{"compound": "BHBr2(ads) on Mo(111)", "method": "detailed balance with unit sticking on rev-vdW-DF2", "remark": "this method missed its lab check on binding energies", "log10 of the desorption rate constant in s⁻¹ at 200 °C": -13.7, "log10 of the desorption rate constant in s⁻¹ at 300 °C": -8.4, "log10 of the desorption rate constant in s⁻¹ at 400 °C": -4.8}